{"formula": "bare Cu(111)", "case": "reaction C6H6N* + H2 → aniline + H* at a full inhibitor layer of aniline (bound by aniline → C6H6N* + ½ H2; 5.4 per nm²), 1.48 nm² cell, gas at 10 Pa", "xc": "transition-state theory on optB88-vdW//r2SCAN+rVV10", "remark": "r2SCAN+rVV10 missed its lab check on layers' densities and losses; a higher saddle may lie on the way", "log10 of the reverse rate constant in s⁻¹ (250 °C)": 3.9, "log10 of the reaction probability per collision (250 °C)": -9.1}
{"formula": "(111)Si/SiO2 structure", "case": "mean line of the regular Si atoms inside the Si in a stack", "xc": "PBEsol ΔSCF on HSE06 geometries", "remark": "one small model of the interface", "core-level Si 2p binding energy (from the valence band maximum of Si, calibrated to one measured line) [eV]": 99.62}
{"formula": "CH3CO* → CH3* + CO* on Ru(10-15)", "xc": "rev-vdW-DF2", "remark": "not checked against measurements", "reaction energy (each species adsorbed separately) [eV]": -0.70}
{"formula": "TiF6³⁻ (aq)", "case": "geometry: octahedral, multiplicity: 2", "xc": "ωB97M-V/SMD//B3LYP-D4 with no outer waters", "lowest Wiberg bond order from Ti to F": 0.40, "highest Wiberg bond order from Ti to F": 0.52}